DFT results

Task: estimate the PET-OMAD-S (machine-learned potential) result for Ti2NbRu3 (Cmmm).
Answer: formation energy per atom -0.56 eV per atom

Q: What does PBE+D2 give for InGaS$_{3}$ (No. 161) (remark: doubtful: it includes the strain energy of another functional's geometry)?
A: The formation energy per atom is -0.50 eV per atom.

In experiments on FeS (α, P-62c), the formation enthalpy is -95.06 kJ/mol, or -0.4926 eV/atom (298.15 K).
Task: estimate the PBE+D3(BJ) result for FeS (iron monosulfide) (No. 129).
Answer: formation energy per atom -0.59 eV per atom

Q: What does PET-OMat-S (machine-learned potential) give for Fe2PtNi (Pmmm)?
A: The formation energy per atom is -0.15 eV per atom.

Q: What does PW91 give for AuCu3-type ScIn$_{3}$ (remark: doubtful: it includes the strain energy of another functional's geometry)?
A: The formation energy per atom is -0.29 eV per atom.

Task: estimate the PBE result for Ga3P2As (Cmc21).
Answer: formation energy per atom -0.38 eV per atom

Q: What does SevenNet-0 (machine-learned potential) give for Al$_{4}$BSb$_{5}$ (No. 44)?
A: The formation energy per atom is 0.01 eV per atom.

Task: estimate the PBE result for Al3In5Ga2As10 (Pm) (remark: doubtful: it includes the strain energy of another functional's geometry).
Answer: formation energy per atom -0.29 eV per atom

Task: estimate the PET-OMat-S (machine-learned potential) result for InAl (No. 6) (remark: doubtful: it relaxed to a cell whose proportions differ from the given one's by over 8%).
Answer: formation energy per atom 0.15 eV per atom

Task: estimate the PBE result for PbGeO$_{4}$ (No. 65).
Answer: formation energy per atom -1.11 eV per atom

Task: estimate the SCAN result for Al3Ga3As4Sb2 (Cm) (remark: doubtful: it includes the strain energy of another functional's geometry).
Answer: formation energy per atom -0.35 eV per atom

Q: What does PBEsol give for Ge$_{2}$BiSbTe$_{5}$ (No. 8)?
A: The formation energy per atom is -0.08 eV per atom.

Q: What does PET-OMAD-S (machine-learned potential) give for A15 Nb3Pt (Pm-3n)?
A: The formation energy per atom is -0.43 eV per atom.

Task: estimate the PBEsol result for GaAlO$_{3}$ (No. 148) (remark: doubtful: it includes the strain energy of another functional's geometry).
Answer: formation energy per atom -2.62 eV per atom

Q: What does PET-OMat-S (machine-learned potential) give for TiZr2SnS8 (C2/m)?
A: The formation energy per atom is -1.14 eV per atom.

Task: estimate the AM05 result for Ag$_{3}$TeS$_{3}$Cl (No. 160).
Answer: formation energy per atom -0.11 eV per atom

Q: What does PBE+D3(BJ) give for SbNbO$_{4}$ (No. 31)?
A: The formation energy per atom is -2.08 eV per atom.

Q: What does PET-OMAD-S (machine-learned potential) give for ZrSSe (No. 186) (remark: doubtful: it includes the strain energy of another functional's geometry)?
A: The formation energy per atom is -1.33 eV per atom.

Task: estimate the PET-OMat-S (machine-learned potential) result for Ca$_{4}$IBr$_{7}$ (No. 8).
Answer: formation energy per atom -2.12 eV per atom

Task: estimate the PBE+D3(BJ) result for HfTiSe$_{2}$Te$_{2}$ (No. 156).
Answer: formation energy per atom -0.98 eV per atom

Task: estimate the r2SCAN+D3(BJ) result for GaAl$_{2}$In$_{2}$Sb$_{5}$ (No. 8) (remark: doubtful: it includes the strain energy of another functional's geometry).
Answer: formation energy per atom -0.22 eV per atom

Q: What does r2SCAN+D4 give for Ga3Al2PAs4 (R3m) (remark: doubtful: it includes the strain energy of another functional's geometry)?
A: The formation energy per atom is -0.53 eV per atom.

Q: What does PBE+D3(BJ) give for a two-dimensional structure of beta-indium(II) selenide (1L nanosheet)?
A: The formation energy per atom is -0.42 eV per atom.

Q: What does PET-OMAD-S (machine-learned potential) give for ZrTiSi2 (P21/m)?
A: The formation energy per atom is -0.91 eV per atom.